When the reaction Ta((CH3)3CN)* → Ta(CH3C(CH2)(CH3)N)* + H* on Si-terminated TaSi2(10-12) is calculated with rev-vdW-DF2 (remark: the barrier may be too low, as DFT didn't follow the whole path), the breaking C-H bond distance at the TS is 1.72 angstrom, the abs(ν_imag) at the TS, rigid slab is 949 cm⁻¹, the transition-state net Bader charge of the adsorbate is -0.50 e and the zero-point vibrational energy correction to the forward reaction barrier is -0.18 eV.